Be3Al2P4 (I-42m) was studied in DFT (r2SCAN), where its calculated VBM–CBM gap equals 0.9 eV.

rubidium tetrafluoroborate (RbBF4) (I41/amd) was studied in r²SCAN0, where its calculated minimum direct band gap equals 11.56 eV, its D_calc equals 3.25 g cm⁻³ and its energy relative to the most stable decomposition products equals -310 meV per atom.

LiPt2AlO6 (C2/m) was studied in r²SCAN+rVV10, where its compression modulus equals 83 GPa.

Within r²SCAN+U, FeTi2VO7 (Cc) is found to have a formation enthalpy of -2.7 eV per atom.